Calculated properties

r2SCAN-D4/SMD//B3LYP-D4 run on the aqueous cleavage of the Si-O bond of Si(CH3)2(OH)-OSi(OH)3 (a cluster model of a low-k organosilicate) by F⁻ with NH4⁺, 3 further explicit waters, etchant at 1 mol/L, its parts already together, associative path (remark: this method missed its lab check; the change with temperature is unreliable) finished: log₁₀(k_TST/s⁻¹) per bond (80 °C, [preassociated etchant] = 1 M) = 1.4